Calculated properties

Crystal & Space group & Method & DOS within ~0.4 eV of E$_{F}$ [states/eV per atom] & Spin polarisation of the electronic states near the Fermi level [%] & Maximum local spin moment [μB] & Configurational energy (P$\bar{4}$m2 ordering taken as zero) [meV/atom] \\
\hline
Zr-Ti-Mn-Co compound ZrTiMn$_{2}$Co$_{2}$ & Imm2 & GGA-PBEsol & 1.222 & -4.10 & 0.719 & -12.28 \\